First-principles data

Zn4SeS3 (space group P-43m), Bi on S's site, an ordered alloy by DFT-r2SCAN (remark: the spin is unsure) -> number of unpaired electrons in the +5 charge state 0.0, number of unpaired electrons in the +3 charge state 0.0, number of unpaired electrons in the +1 charge state 2, number of unpaired electrons in the 0 charge state 1, number of unpaired electrons in the -1 charge state 0.0